Computed values

triclinic C₂₈H₁₈N₆ (P1̄) by HSE => calculated least direct gap 0.59 eV, calculated band gap with spin-orbit coupling 0.59 eV, calculated least direct gap with spin-orbit coupling 0.59 eV